First-principles data

Calculations on the reaction MoO2Cl2 → MoO2Cl(H)* + Cl* (addition of the surface's O-H to its oxo ligand, with what it took from the surface in brackets, in which further bonds part too) on aminated m-HfO₂(001) with 3.8 bridging NH₂/nm² and 3.8 bridging OH/nm² (in-plane cell area 1.06 nm²) with HSE06-D3(BJ)//r2SCAN+rVV10 (remark: r2SCAN+rVV10 missed its lab check on barriers; a lower path may exist; the saddle may be that of another motion; the slab has a lower form) yield an activation energy Ea referenced to the adsorbed state of 1.46 eV and a transition-state energy relative to the separated reactants of -0.68 eV.